Computed values

Compound  System  Method  Remark  Most-stable-site segregation energy, bulk RuAl same-site reference, negative when bound [eV]
Ti substituting for Al at the Σ5 (210)[001] symmetric tilt grain boundary in CsCl-type RuAl  0.84 solute atoms per nm²  GGA-PBEsol  not checked against measurements; the solute's site lies off the boundary plane  -0.01